a-SiO2 with a surface OH coverage of 4.1 per nm², reaction O-H* + AlMe2(OiPr) → O-AlMe(OiPr)* + CH4 (AlMe2(OiPr) = isopropoxodimethylaluminium) at a full inhibitor layer of bis(dimethylamino)dimethylsilane (bound by SiMe2(NMe2)2 + H* → SiC4H12N* + C2H7N; 2.1 per nm²), less one molecule per cell,, 1.45 nm² cell; optB88-vdW//r2SCAN+rVV10 (remark: not checked against measurements; one patch of a glass that a learned potential made; the reference layer relaxed to a lower form; the slab has a lower form); transition-state energy (relative to the separated reactants): -0.41 eV; activation barrier (from the adsorbed state): 1.28 eV; shift of the transition-state energy by the inhibitor (inhibited less uninhibited surface, each at its best site): 0.73 eV; reaction energy (from the separated reactants to the adsorbed products): -1.97 eV; reaction energy (from the separated reactants to the separated products): -1.84 eV